{"compound": "dissociation of adsorbed (CH3)2NNH2 into CH3N(CH2)NH2* and H* on Ru(0001) bearing 1.3 1,5-cyclooctadiene per nm²", "system": "1.59 nm² cell, cod: 1,5-cyclooctadiene", "method": "harmonic transition-state theory on optB88-vdW//rev-vdW-DF2", "remark": "the same calculation in rev-vdW-DF2 missed its lab check on clean surfaces' barriers; may be too fast, as any rise to the separated fragments isn't counted", "base-10 logarithm of the forward reaction rate constant in s⁻¹ at 200 °C": 6.5, "base-10 logarithm of the forward reaction rate constant in s⁻¹ at 300 °C": 7.6, "base-10 logarithm of the forward reaction rate constant in s⁻¹ at 400 °C": 8.3}